[PBEsol + transition-state theory with r²SCAN vibrations] tantalum disilicide in P6_222, no deviation from stoichiometry (remark: the same calculation in r2SCAN missed its lab check on diffusion in compounds; a lower path may exist): E_a(D_f.u., ∥ c, 300 °C) for net transport of whole formula units, non-tracer = 5.57 eV, common logarithm of the c-axis net-transport diffusivity (not the tracer value) of whole formula units in cm²/s at 100 °C = -75.3, common logarithm of the c-axis net-transport diffusivity (not the tracer value) of whole formula units in cm²/s at 300 °C = -49.1, common logarithm of the c-axis net-transport diffusivity (not the tracer value) of whole formula units in cm²/s at 400 °C = -41.8
[ωB97M-V//ωB97X-D3(BJ)] gaseous MoF2Cl4, name: tetrachlorodifluoromolybdenum (remark: not checked against measurements; far from the other functionals): electron affinity (vertical) = 4.95 eV, adiabatic EA = 5.23 eV, vertical detachment energy (VDE) of the anion = 5.39 eV
[optB88-vdW//rev-vdW-DF2] hydrogen transfer from adsorbed SiH2CH3 to the Si-terminated TiSi(210) surface (b < c < a setting) to form adsorbed SiHCH3 (remark: not checked against measurements): energy of reaction with all species adsorbed separately = 0.15 eV
[r2SCAN] IGZO in P2/m, defect pair of substitutional Al on the Zn site and an O vacancy, with an ordered cation distribution, O site with local environment 3 In + 1 Zn, mean neighbour distance 2.12 Å, net spin moment 1 μB when the charge is +2 and 0 μB when it is +1, in a metastable geometry when it is +1 (remark: one charge is never the lowest (negative U); the pair isn't bound at some charges; such energies were too low in their lab check): vertical photoionization energy for electron emission from charge state +1 = 1.09 eV, E_em for hole capture at q = +1 (vertical, if radiative) = 0.70 eV
[r²SCAN-D4//PBE0-D3(BJ)] gas-phase reaction SiMe3(NMe2) + HF → SiMe3F + HNMe2 (remark: not checked against measurements): enthalpy of reaction at 298 K = -100.6 kJ mol⁻¹
[r²SCAN+rVV10] amorphous silicon oxycarbide with 9% C and no H (modelled as Si42C10O64), reaction Si-O + H2 → Si-H + H-O of one molecule with one Si-O bond, at one 1.61 Å bond picked as typical, with the attacked Si bonded to 4 O, and the leaving O to 2 Si at an angle of 129° to the bond, in the product (remark: the glass is a bond-switching model; the attacked bond doesn't fully break): separation between the Si under attack and the departing O = 2.02 angstrom, distance from the molecule-derived attacking H to the attacked Si site = 1.47 angstrom, attacking hydrogen–transferred hydrogen separation = 3.12 angstrom, O···H distance (leaving atom to transferred atom) = 0.99 angstrom
[PBEsol on r²SCAN+rVV10 geometries] rutile-type TiO2 with 1 Al on the Ti sublattice and 1 F on the O sublattice per 8-formula-unit cell, film orientation: (001), biaxial strain: -2%, space group: Cm, configuration: lowest in energy found, axes: ideal rutile cell with a ≤ b (remark: this method missed its lab check): optical dielectric constant ε_opt (E ∥ a) = 6.51, ε_∞ (E ∥ b) = 6.51, optical-frequency dielectric constant for E ∥ c = 7.38
[LDA] superlattice of alternating (001) layers of perovskite SrTiO3 and BaTiO3, repeating sequence of 3 then 1 cation planes, unstressed cell (remark: not checked against measurements): relative energy ΔE referenced to 0.75 perovskite SrTiO3 and 0.25 perovskite BaTiO3 = 13.3 meV per formula unit
[HISS] V_O–2H complex near the a-SiO2/a-InGaZnO4 interface in model 2, depth in a-SiO2 = 1.8 Å, relative to interface 2 (remark: one site in one model; the passivant doesn't stay bonded at the defect; its depth differs with its charge; the same calculation in HSE06 missed its lab check): ε(+4/+2) − E_VBM, a-InGaZnO4 = 2.83 eV
[r2SCAN] ruthenium aluminide in Pm-3m, substitutional Ni on the Ru site: net Bader charge of nickel = -1.07 e, local magnetic moment on Ni = 0.0 μ_B, relaxation volume = -2.6 Å3, shortest nickel-aluminum distance = 2.58 angstrom, shortest nickel-ruthenium distance = 2.95 angstrom
[PBEsol] monoclinic (P21/c) ZrO2 with Y on 12.5% of the cation sites and compensating vacancies on 3.12% of the O sites, with the dopants clustered on neighbouring sites, Zr28Y4O62 periodic cell, no epitaxial constraint, relaxed lattice: shortest lattice parameter of the pseudocubic cell = 5.182 angstrom, intermediate edge length of the pseudocubic cell = 5.218 angstrom, longest edge of the pseudocubic cell = 5.333 angstrom
[PW6B95-D3(BJ)//ωB97X-D3(BJ)] the gas-phase abstraction Ru(dmbd)(CO)3 + OH → Ru(CH3C(CH2)C(CH2)CH2)(CO)3 + H2O, dmbd: 2,3-dimethylbutadiene (remark: the same calculation in ωB97M-V missed its lab check on activation energies): doublet TS enthalpy relative to isolated reactants (T = 298 K) = -14.2 kJ mol⁻¹
[rev-vdW-DF2] reaction Ru(CH2CHCHCH2)(PhEt)* → Ru(CH2CHCHCH2)* + PhEt* on Ru(0001) precovered with 0.6 PhEt per nm², 1.59 nm² cell, PhEt: ethylbenzene (remark: this method missed its lab check on clean surfaces' barriers): reaction barrier measured from the adsorbed reactant = 0.19 eV, apparent activation barrier, referenced to the gas-phase reactant = -2.60 eV
[PBE0-D3(BJ)//ωB97X-D3(BJ)] gaseous V(O)Me2, name: dimethyloxovanadium (remark: not checked against measurements): IP_vert = 8.48 eV, adiabatic ionization potential = 8.15 eV, electron affinity (vertical) = 0.87 eV, adiabatic EA = 1.57 eV, vertical detachment energy (VDE) of the anion = 1.95 eV
[PBEsol on r²SCAN+rVV10 geometries] Pca2_1 Hf0.5Zr0.5O2 (001) slab in vacuum (6 cation layers), polar axis c, Hf and Zr in alternate planes, 1×2 cell, with 2 × (OH⁻ added on the positive face and H⁺ added on the negative face), doped with 1 Si for Hf per 53 Å² cell, dopants in the outermost cation layer at the polarization's negative face (remark: the same calculation in r2SCAN+rVV10 missed its lab check; includes a lasting rearrangement of the host; the doped film is only metastable with the dopants in the middle): segregation energy relative to the film center (negative = favorable) = -1.982 eV per Si
[ωB97M(2)//PBE0-D3(BJ)] gas-phase reaction Zr(NMe2)4 → ZrH(NMe2)3 + MeN=CH2 (remark: not checked against measurements): enthalpy of reaction at 298 K = 187.3 kJ mol⁻¹
[r²SCAN+rVV10] MeCpH adsorbed on bare Cu(111), adsorbed as the whole molecule, 1.14 per square nanometre: minimum C-Cu distance between adsorbate C and surface Cu = 2.23 angstrom, largest-magnitude change in C-C bond length on adsorption (signed) = 0.043 angstrom
[CCSD(T)//ωB97X-D3(BJ)] gas-phase reaction e + FeI2 → FeI + I⁺ + 2e (remark: not checked against measurements; includes a large, rough spin-orbit shift; a ground state's spin is unsure): 0 K thermochemical threshold energy = 13.60 eV
[RPBE on r²SCAN+rVV10 geometries] one Ag atom on suspended single-layer 1H-WS2 with two vertically aligned S vacancies, one per face (remark: not checked against measurements): E_b for penetration through the sheet, from the landing site = 5.55 eV
[scalar-relativistic LDA] an isolated pair of neutral C and Br atoms, lowest electronic state found, relative to the separate atoms (remark: not checked against measurements): interaction potential at an internuclear distance of 0.4 Å = 870.5 eV, interaction potential at an internuclear distance of 0.45 Å = 625.3 eV, interaction potential at an internuclear distance of 0.5 Å = 459.7 eV, interaction potential at an internuclear distance of 0.6 Å = 264.8 eV, interaction potential at an internuclear distance of 0.7 Å = 162.6 eV, interaction potential at an internuclear distance of 0.8 Å = 100.9 eV
[r2SCAN] C solute occupying an interstitial site at a Σ75 (3 -4 0)/(2 -11 10) asymmetric boundary in bcc W, θ = 52.2°, 135 sites prescreened with a machine-learned potential, this one at rank 70 from the most stable, 0.66 solute atoms per square nanometre (remark: not checked against measurements): segregation energy, E_seg = E(segregated) − E(most stable site in bulk W) = -1.52 eV
[harmonic transition-state theory on RPBE//rev-vdW-DF2] dissociation of adsorbed SiF3I into adsorbed SiF3 and I on the Ni/Si-terminated NiSi(111) surface (remark: the reactant is unbound in this method, so this means little): log₁₀ of the forward rate constant k_f (s⁻¹) at 200 °C = 7.3, log₁₀ of the forward rate constant k_f (s⁻¹) at 300 °C = 8.2, log₁₀ of the forward rate constant k_f (s⁻¹) at 400 °C = 8.8
[r²SCAN with HSE06 band edges + a polaron self-interaction correction] Al7BN8 in Cm, substitutional Na on the B site, ordered phase of the alloy, optimal growth conditions for incorporation, chemical potentials of -0.03 eV (Na) and -1.72 eV (B) relative to their elemental references (remark: the host itself is unstable; the chemical potentials are unsure; not converged with the cell's size; not checked against measurements): charge-state -1 formation energy (E_F at the VB maximum) = 3.21 eV
[TASK] Ti2AlC MAX phase in P6_3/mmc (remark: not checked against measurements): total Fermi surface area, summed over both spins = 18.6 Å⁻², average Fermi velocity = 5.65 ×10⁵ m/s, electronic density of states at the Fermi energy, N(E_F) = 0.290 states/(eV atom)